DFT results

Li2Pt(IO3)6 (P3), interstitial O
functional: r2SCAN with HSE06 band edges
unpaired-electron count n_unp at a net charge of +2: 2
unpaired-electron count n_unp at a net charge of 0: 0.00
unpaired-electron count n_unp at a net charge of -2: 0.00

SrIn1.25Y0.75O4 (Pnma), random alloy
functional: HSE
calculated electronic band gap: 4.2 eV

orthorhombic perovskite calcium zirconate, self-trapped hole (STH)
functional: r²SCAN
energy gain of the trapped state over the delocalized state: 0.69 eV
E_t − E_v: 1.87 eV
lattice deformation energy: 1.18 eV
activation energy for hopping: 0.26 eV

ZnInGaO4 (R3m), Li on Zn's site
functional: r2SCAN with HSE06 band edges
PL FWHM (300 K, electron capture, initial charge 0): 0.56 eV